HSE06 predicts that the (001) facet of monoclinic magnesium metavanadate (MgV2O6) (C2/c, no. 15) (8.1 Å thick film) has an ionization potential of 9.36 eV. PBEsol predicts that the (010) orthorhombic Hg4MgSeTe4 surface (Imm2, no. 44) (6.8 Å thick film) has an ionization potential of 4.86 eV. HSE06 gives a lutetium substitutional on calcium (LuCa) in a sheet of AtCaF (1 out of 8) (remark: doubtful) an ionization potential of 2.65 eV. HISS predicts that the (010) orthorhombic MgO5Zn4 surface (Immm, no. 71) (4.3 Å thick film) has an ionization potential of 6.32 eV. LDA predicts that the (010) orthorhombic O3VZn surface (Cmcm, no. 63) (20.3 Å thick film) has an ionization potential of 5.18 eV. PBEsol predicts that the (110) monoclinic As2BK3 surface (C2/c, no. 15) (12.6 Å thick film) has an ionization potential of 2.90 eV. r2SCAN+rVV10 predicts that the (100) monoclinic BiBrMnS2 surface (C2/m, no. 12) (12.5 Å thick film) (remark: not the ground state) has an ionization potential of 4.49 eV. HSE06 predicts that a thin (001)-oriented layer of germanium dioxide (GeO2) (roughly 10 angstroms thick) has an ionization potential of 9.68 eV. r2SCAN predicts that a thin (100)-oriented layer of Ba2Cu2O3 (thickness: approx. 13 Å, indexing: ordered cell) has an ionization potential of 3.48 eV. r2SCAN gives the (110) tetragonal Al2AsBi surface (I-42d, no. 122) (6.4 Å thick film) an ionization potential of 4.95 eV. N12 gives the (001) surface of YMoN3 (C2/c) (8.6 Å film) an ionization potential of 5.40 eV. HSE06 predicts that a thin (100)-oriented layer of silver aluminate (AgAlO2) (t ≈ 11 Å, outermost Ag atoms replaced with Na) has an ionization potential of 5.84 eV. LDA gives a two-dimensional crystal of triclinic In2S2SeSi (P-1, no. 2) (2L) an ionization potential of 4.78 eV. r2SCAN gives the (001) orthorhombic cesium permanganate surface (Pnma, no. 62) (11.9 Å thick film) an ionization potential of 7.49 eV. BLYP predicts that the (010) monoclinic AlGa3InSb5 surface (Cm, no. 8) (8.8 Å thick film) has an ionization potential of 4.22 eV. r2SCAN predicts that the (11-20) rhombohedral Be2Se5Zn3 surface (R3m, no. 160) (5.8 Å thick film) has an ionization potential of 6.11 eV. rev-vdW-DF2 gives the (001) orthorhombic CaMgS2 surface (Cmcm, no. 63) (16.4 Å thick film) an ionization potential of 5.38 eV. PBEsol predicts that the (100) orthorhombic SSeTeZn3 surface (Imm2, no. 44) (4.0 Å thick film) has an ionization potential of 5.22 eV. HSE06 predicts that a sheet of ZrSnS4 has an ionization potential of 7.28 eV. AM05 predicts that the (010) monoclinic Cs2K2O4Os surface (C2/m, no. 12) (12.8 Å thick film) has an ionization potential of 1.64 eV. PBEsol gives a two-dimensional crystal of monoclinic GeO6Pd2 (C2/m, no. 12) (3L) an ionization potential of 7.82 eV. PBEsol predicts that the (110) tetragonal GeSiSn2 surface (I-42d, no. 122) (4.3 Å layer with hydrogen surface passivation) has an ionization potential of 4.91 eV. HSE06 predicts that the (001) orthorhombic BeF3Rb surface (P2_12_12_1, no. 19) (12.5 Å thick film) has an ionization potential of 8.81 eV. HSE06+D3(BJ) gives a two-dimensional crystal of trigonal HfS6VZr (P312, no. 149) (1L) an ionization potential of 6.77 eV.